DFT results

V3Cr2Al2 (R-3m), (11-20) surface, 10.5 Å film by DFT (r2SCAN) (remark: doubtful) -> work function Φ 4.60 eV
Ga3AlP4 (I-42m), Ge substituting for Ga (site 2 of 2), 1 in 15 by DFT (PBEsol) -> substitutional energy 1.61 eV
Sr2Cu (101) surface (I4/mcm), 5.1 Å thick film by rev-vdW-DF2 -> density of states N(E) averaged over approximately EF ± 0.2 eV 0.874 states/eV per atom
Al3In2As2Sb3 (Cm) by DFT (PBEsol) -> hole effective mass (harmonic mean over directions) 0.106 m₀, mixing enthalpy with respect to Cm In5As2Sb3 and Cm Al5As2Sb3 3.899 meV atom⁻¹
CoSn2, thin (100)-oriented layer, t ≈ 13 Å, outermost Sn atoms replaced with Zr by DFT (PBEsol) -> ⟨dNN⟩ 2.517 angstrom, separation of the outermost nuclei along the surface normal 11.36 angstrom, dNN between a substituted site and the rest of the film 2.373 angstrom
6R-TaSe2, Rh on the Ta site (Rh_Ta) (site 1 of 2), 1 of 8 replaced by SOGGA (remark: doubtful: the cells may differ in a second way, such as a distortion that only some of them made, so their differences needn't come from the stated change) -> density of states N(E) averaged over approximately EF ± 0.4 eV 0.467 states/eV per atom
MgScCu2 (Fm-3m), Sn on the Mg site (Sn_Mg), 1 of 8 replaced by r²SCAN+D3(BJ) -> substitutional energy -0.95 eV
K2NaZnF6 (Fm-3m), (110) surface, 11.7 Å film by DFT (LDA) -> surface energy 0.56 J m-2
HfPt8 (I4/mmm), neutral vacant Pt site (Va_Pt) (next to 2 Hf and 10 Pt), 27 atoms/cell by DFT (r2SCAN) -> average outward displacement of the defect's nearest neighbors -0.055 angstrom, maximum atomic displacement in the host lattice 0.061 angstrom
Y4FeZn3 (P4/mmm) by DFT (r2SCAN) -> lattice parameter a 3.555 angstrom, unit-cell parameter c 14.13 angstrom
Hf6CuTe2 (P-62m) by vdW-DF2 -> calculated band gap 0.00 eV
Ba3In2Ge4 (C2/m) by DFT (r2SCAN) -> calculated band gap 0.00 eV
BeZn2STe2 (10-10) surface (P6_3mc), 10.4 Å thick film by DFT (r2SCAN) -> calculated band gap 1.80 eV
Hf3C2N (P-3m1), (10-10) surface, 5.6 Å film by DFT (r2SCAN) -> density of states N(E) averaged over approximately EF ± 0.2 eV 0.561 states/eV per atom
TaAu4 (I4/mmm) by r²SCAN+D3(BJ) -> density of states N(E) averaged over approximately EF ± 0.2 eV 0.401 states/eV per atom
Cu8Ge (I4/mmm) by vdW-DF3-opt1 (remark: doubtful: it includes the strain energy of another functional's geometry) -> formation energy per atom 0.00 eV atom⁻¹
SrTe3 (P-42_1m) by B3LYP -> median optical transition energy 3.789 eV
In3Al3As2Sb4 (Cm) by DFT (r2SCAN) -> lattice parameter a 19.11 angstrom, cell length b 4.383 angstrom, unit-cell parameter c 8.811 angstrom, lattice parameter β (conventional cell) 103.7 degrees
rock-salt LuS (Fm-3m) by SCAN+rVV10 -> density of states N(E) averaged over approximately EF ± 0.4 eV 0.373 states/eV per atom
Zr3In4 (P4/mbm) by DFT (r2SCAN) -> calculated band gap 0.00 eV
Mn3FeCo4 (Pmm2) by MEAM (force field) -> S-wave velocity of the polycrystalline material 2.616 km s⁻¹, elastic Debye temperature θD 387.7 K
PbS2, thin (010)-oriented layer, t ≈ 10 Å, outermost Pb atoms replaced with Sn by rMS-RPBEl -> calculated lowest direct bandgap 0.627 eV
La2RhZn3 (Pmm2), Pd on the Rh site (Pd_Rh), 1 of 4 replaced by DFT (r2SCAN) -> lattice parameter a 3.926 angstrom, cell length b 4.498 angstrom, unit-cell parameter c 7.665 angstrom, ⟨dNN⟩ (dopant site, 3-fold coordination) 2.605 angstrom, atomic volume change ΔΩ/Ω0 0.203 %
Zr2AuZn (P4/mmm) by DFT (PBEsol) -> lowest optical-branch frequency at the BZ center (negative for an imaginary mode) 89.39 cm^-1